Computed values

r2SCAN predicts that Cl substituting for Mo at the coincidence interface of tetragonal MoSi2(110) with β-Si3N4(0001) (lowest-energy site, one solute atom per 0.53 nm², 3:1 surface unit cell match, twist angle 29.9°, Si3N4 strain 3.1% and 2.8%) (remark: an idealized interface, with no sites tried inside the Si3N4) has a smallest Cl-Si spacing around the Cl solute of 2.06 Å, a smallest Cl-N spacing around the Cl solute of 2.84 Å, a q_Bader of the Cl solute of -0.87 e and a Cl solute Voronoi volume of 17.6 Å³.
RPBE gives a single B adatom on Ru(0001) (remark: the same calculation in r2SCAN+rVV10 missed its lab check on barriers) an Ea for hopping along the fast-diffusion direction of 0.496 eV.
PBEsol on r2SCAN+rVV10 geometries predicts that Y-for-Ga substitution at the (21-30) 180° domain wall of wurtzite-structure GaN (IDB* wall with one kink per 2.5 unit cells, moving by kink propagation, q = 0, wall area per defect 87 Å²) (remark: not checked against measurements) has a defect–domain-wall binding energy (positive = attractive) of 0.155 eV and an unsigned energy difference of the defect between the two domains of 0.000 eV.
HSE06 on r2SCAN geometries predicts that an O atom (neighbours Zn at 1.90 Å (which has 4 O), In at 2.08 Å (4 O), Zn at 2.16 Å (4 O), In at 2.23 Å (5 O); 3.98 Å from the defect) at an O vacancy (charge +2; the missing O was bonded to 3 In and 1 Zn; nearest metals In at 2.4 Å, In at 2.6 Å, Zn at 2.8 Å, In at 3.2 Å and Zn at 3.3 Å) in amorphous InGaZnO4 with a low mass density of 5.24 g cm⁻³ (remark: such values missed their lab check; a learned potential made the glass; includes a lasting rearrangement of the glass) has a nuclear quadrupole coupling constant C_Q of ¹⁷O of 3.62 MHz and an electric field gradient asymmetry parameter of 0.60.
LDA gives the polar Pca2₁ phase of HfO2 with 3.12 cat.% Mg and compensating vacancies on 1.56% of O sites ((001) thin film under -2% epitaxial strain, equal biaxial, one Hf31MgO63 SQS supercell, single-domain, Cartesian 1 along the longest lattice vector of the polar cell, 3 along +P with fluorite as the zero of polarization) (remark: not checked against measurements) a C11 of 467 GPa, a C22 of 413 GPa, a C33 of 437 GPa, a C23 of 160 GPa, a C13 of 156 GPa and a C12 of 213 GPa.
HSE06 predicts that a Ge dopant on a N site (Ge_N) in beta-Si3N4 (3-coordinate N site, mean N–Si bond length 1.73 Å, spin-only moments 0 μB (charge +1) and 1 μB (charge 0)) (remark: one charge is never the lowest (negative U); such values missed their lab check) has a free-to-bound emission linewidth at 0 K (electron capture in charge state +1) of 0.55 eV and a 0 K emission peak width (FWHM) for capture of a VBM hole by the 0 charge state of 0.44 eV.
PBEsol predicts that a single Au adatom on monolayer MoS2 (remark: the same calculation in r2SCAN+rVV10 missed its lab check on barriers) has an Ea for hopping along the fast-diffusion direction of 0.025 eV.
r2SCAN predicts that Ag replacing Zr at the I2 fault, (0001) plane, in Zr (P63/mmc) has a nearest-neighbour distance of Ag at the site closest to the fault plane of 3.175 Å, a dNN(Ag) far from the fault of 3.144 Å and a relaxation volume Ω_rel in the bulk-like region distant from the fault of -7.7 Å³.
PBEsol gives Re at the Mo(110)/TaN(0001) coincidence interface with N-terminated WC-type TaN (A = 1.05 nm² per solute, coincidence lattice of 15:14 surface meshes, azimuthal rotation 0.4°, TaN strained by 1.4% and -0.7%) (remark: not checked against measurements; an idealized interface, with no sites tried inside the TaN) an E_seg,min (from a bulk Mo substitutional site, negative if bound) of -0.29 eV.
LDA gives Ta- and N-doped o-ZrO2 (Pca2₁), Ta on 6.25% of cation sites and N on 3.12% of anion sites (zero pressure, one Zr30Ta2O62N2 SQS) (remark: not checked against measurements) an average high-frequency dielectric constant ε∞ of 5.69.
harmonic transition-state theory on r2SCAN+rVV10//rev-vdW-DF2 gives splitting of BHOC(CH3)(CHC(CH3)(O))* on Co(0001) into co-product adsorbates acetylacetonate (acac*) and BH* (acac: acetylacetonate) (remark: the same calculation in rev-vdW-DF2 missed its lab check on barriers) a log₁₀ of the forward rate constant kf (s⁻¹) at 200 °C of 1.6, a log₁₀ of the forward rate constant kf (s⁻¹) at 300 °C of 3.6, a log₁₀ of the forward rate constant kf (s⁻¹) at 400 °C of 5.1 and a log10 of the reverse rate constant in s⁻¹ at 300 °C, per site at unit coverages of 7.5.
detailed balance with unit sticking on rev-vdW-DF2 gives CHCOH on the (211) surface of iridium (remark: this method missed its lab check on binding energies) a log10 of the desorption rate constant in s⁻¹ at 200 °C of -24.2, a log10 of the desorption rate constant in s⁻¹ at 300 °C of -16.7 and a log10 of the desorption rate constant in s⁻¹ at 400 °C of -11.5.
rev-vdW-DF2 gives Al(N(CH3)2)Br(ad) dissociation to Al(N(CH3)2)(ad) + Br(ad) over Al3Sc(111) (Al/Sc termination) a length of the breaking Al-Br bond in the transition state of 3.30 Å, an abs(ν_imag) at the TS, rigid slab of 46 cm-1, a Q_ads^TS (Bader, net) of -0.60 e and a zero-point vibrational energy correction to the forward reaction barrier of -0.03 eV.
r2SCAN+rVV10 gives a surface O atom (bonded to Si, and to O of the adsorbate; 2.3 Å below the adsorbate-free surface's top heavy atom) beside adsorbed atomic O on α-cristobalite SiO2(101) with 4.9 single silanols per nm² (coverage 0.61 per nm²) (remark: at best metastable, as a reacted form is lower; a bond of the surface opens) a bonded O–Si distance of 1.65 Å and a bond length from surface O to adsorbate O of 1.49 Å.
PBE0-D3(BJ)//ωB97X-D3(BJ) predicts that the gas-phase dissociative ionization e⁻ + PCl → P⁺ + Cl + 2 e⁻ (remark: not checked against measurements) has a thermochemical threshold at 0 K of 13.99 eV.
a collision-limit estimate on ωB97M-V//PBE0-D3(BJ) predicts that the gas-phase reaction Te(NHtBu)2 → Te(NHtBu) + NHtBu (remark: not checked against measurements) has an upper bound on log10(k∞/s⁻¹) at 200 °C of -1.7, an upper bound on log10(k∞/s⁻¹) at 300 °C of 2.3 and an upper bound on log10(k∞/s⁻¹) at 400 °C of 5.1.
HSE06-D3(BJ)//r2SCAN+rVV10 predicts that the reaction Ga* + 3 F* + 2 CH3CN(g) → Ga vacancy + GaF3(CH3CN)2(g) at a top Ga atom (originally bonded to 3 F and 2 O) on fluorinated β-phase Ga2O3(010) with 11.6 F per square nanometre (lateral cell area of 1.37 nm²) (remark: not checked against measurements; the surface is metastable, as it has a lower form) has an overall reaction energy, normalized per atom removed of 2.77 eV.
r2SCAN predicts that the Zr vacancy on Si-terminated C49 ZrSi2(021) (bulk-terminated surface) (remark: not checked against measurements; its lowest form is Si vacancy plus Si on Zr's site; a lower path may exist; a lower form of the defect may exist; another, rearranged cut of this plane is lower; this ideal face wouldn't be stable in equilibrium) has a ν_imag at the saddle point (magnitude), across [100] of 2.4 THz.
r2SCAN+rVV10 gives epitaxial Ni strained to the in-plane lattice of Ir(100) (2 ML) a WF of 4.77 eV, a closest film–substrate contact to Ir, first film layer of 2.60 Å, a Bader atomic charge averaged over the first layer of 0.13 e, an abs(μ_spin) per atom (Hirshfeld, top layer) of 0.89 Bohr magnetons and a d-band center of the top layer relative to the Fermi level of -1.52 eV.
rev-vdW-DF2//r2SCAN+rVV10 gives H2O adsorbed on a full inhibitor layer of 2,2,6,6-tetramethyl-3,5-heptanedione (enol) (bound by Hthd → C11H19O2* + ½ H2; 1.3 per nm²) on clean tungsten (110) surface (lateral cell area: 1.48 nm²) (remark: r2SCAN+rVV10 missed its lab check on layers' densities and losses) a non-dissociative adsorption energy (negative if bound) of -0.55 eV.
r2SCAN+rVV10 gives bromine adatom on a clean rhodium (111) surface (coverage of 1.01 × 10¹⁴ cm⁻²) a surface preparation energy (distortion to the adsorption geometry) of 0.09 eV, an interaction energy of the deformed adsorbate and surface of -3.71 eV, an E_ads,nl (nonlocal dispersion part of the adsorption energy) of -0.25 eV, a zero-point vibrational energy difference upon adsorption of 0.02 eV and a top harmonic vibrational wavenumber of the adsorbate of 222 cm-1.
B2GP-PLYP-D3(BJ)//ωB97X-D3(BJ) predicts that the gas-phase dissociative electron attachment e⁻ + SiMe(SH) → SiMe + SH⁻ (remark: not checked against measurements) has a thermochemical threshold at 0 K of 1.57 eV.
r2SCAN-D4//ωB97X-D3(BJ) gives the gas-phase dissociation Cu(nacnac)(NH3) → Cu(NH3) + nacnac (nacnac: N,N'-dimethyl-2,4-pentanediiminato) (remark: not checked against measurements) a dissociation energy at 0 K of 3.76 eV.
harmonic transition-state theory on RPBE//rev-vdW-DF2 predicts that the reaction CH3* → CH2* + H* on Al-terminated RuAl(100) precovered with 7.4 CH3 per nm² (simulation cell of 1.07 nm² in the surface plane) (remark: the layer rearranges into a higher form than its reference, and a lower one may exist) has a log₁₀ of the forward rate constant kf (s⁻¹) at 200 °C of -2.1, a log₁₀ of the forward rate constant kf (s⁻¹) at 300 °C of 0.5 and a log₁₀ of the forward rate constant kf (s⁻¹) at 400 °C of 2.4.